When orthorhombic Ni5Al3 in #65 (+2% biaxial strain in the (100) plane, other dimensions held) is calculated with DFT-r2SCAN, the ⟨dNN⟩ is 2.456 Å, the min. Ni–1NN distance is 2.401 Å and the first-shell Ni bond distance (max.) is 2.936 Å.